Calculated properties

## ZrV2O6H2, 2D form
DFT (PBE) results
electron affinity: 5.06 eV

## CsRbK2Nb4O12 (space group I4/mmm)
MACE-MPA-0 (machine-learned potential) results
elastic Debye temperature: 611.4 K

## ZnSiN2 (zinc silicon nitride) (space group P3m1), O_N (next to 3 Si and 1 Zn), 1 in 18
r2SCAN+D3(BJ) results
remark: doubtful: it includes the strain energy of another functional's geometry
substitution energy: 0.67 eV

## (100)-oriented ordered Ge0.5Si0.5O2 surface (space group P-42_1m), 4.3 Å film
DFT-LDA results
remark: doubtful: it includes the strain energy of another functional's geometry
surface energy: 1.46 J/m²

## NbWS3Se (space group P3m1), neutral S vacancy (site 3 of 3), 24-atom cell
PBE+D3(BJ) results
remark: doubtful
density of states within about 0.4 eV of the Fermi level: 0.428 states/eV per atom

## LiCl (lithium chloride) (space group P3m1)
DFT (PBE) results
lattice constant a: 3.923 Å
lattice constant c: 6.276 Å

## CsLaNF (space group R3m)
DFT (PBE) results
volume: 23.1 Å³ per atom

## LaYO3 (lanthanum yttrium oxide) (space group P3m1), (11-20) slab, 7.6 Å film
DFT-LDA results
calculated band gap: 2.91 eV

## alpha-cadmium diphosphide, Va_Cd⁰, 24-atom cell, Cd-rich
PBEsol+D3(BJ) results
remark: doubtful
formation energy: 2.79 eV

## AlSe (aluminum monoselenide) (space group C2/m), 2D form, 2 layers
HSE06@PBE results
calculated band gap: 2.17 eV

## (11-20)-oriented LiBaBi surface (space group P-6m2), 12.1 Å film
DFT (PBEsol) results
remark: doubtful: the gap is so narrow that the bands may be crossed or inverted
calculated smallest direct gap: 0.066 eV

## (11-20)-oriented HfMoN2 surface (space group P-6m2), 4.5 Å film
vdW-DF-C09 results
density of states within about 0.2 eV of the Fermi level: 0.548 states/eV per atom

## HfSSe (space group Cm)
PBE+D3(BJ) results
formation energy: -1.51 eV per atom

## (0001)-oriented hexagonal tungsten disilicide surface, 6.6 Å film
PET-MAD-S 1.6+D3(BJ) (machine-learned potential) results
surface energy: 2.44 J/m²

## ordered SnS1.5Se0.5 (space group P3m1), Sb_Sn (site 4 of 4), 1 in 12
PBE+D3(BJ) results
lattice constant a: 3.713 Å
lattice constant c: 23.44 Å
mean distance from the doped site to its 6 nearest neighbours: 2.644 Å
change in volume per atom: -0.011 %

## RuPdSi4 (space group R-3m), Va_Si⁰ (4-fold site), 24-atom cell, from the pure elements
DFT (PBE) results
formation energy: 0.97 eV

## CdZnSSe (space group P3m1), Al substituting for Zn (site 3 of 3), 1 in 9
MACE-MPA-0 (machine-learned potential) results
substitution energy: -0.05 eV

## CdSnF6 (space group R-3), In_Cd, 1 in 4
DFT (PBEsol) results
substitution energy: 0.19 eV

## Al3PAs2 (space group I-4m2), neutral As vacancy, 54-atom cell, from the pure elements
RPBE results
remark: doubtful: it includes the strain energy of another functional's geometry
formation energy: 3.62 eV

## 2H-tungsten ditelluride, S_Te, 1 in 16
rev-vdW-DF2 results
calculated widest gap near the Fermi level: 0.751 eV
calculated gap between filled and empty levels: 0.751 eV
experimental value: WTe2 (1T', 6-layer polytype): band gap 0.06 eV (quantum spin Hall monolayer on bilayer graphene/6H-SiC, scanning tunneling spectroscopy)

## TiSi (titanium monosilicide) (space group Cmmm), (010) slab, 10.3 Å film
DFT (PBEsol) results
surface energy: 1.40 J/m²

## V2Fe2BiSb (space group P-4m2)
r2SCAN meta-GGA results
bulk modulus: 164 GPa

## YInSc4Ga2N8 (space group C222)
PET-OMAD-S (machine-learned potential) results
formation energy: -1.21 eV per atom

## (101)-oriented MoSi2-type FeAl2 surface (space group I4/mmm), 14.0 Å film
DFT (PBEsol) results
remark: doubtful
surface energy: 2.58 J/m²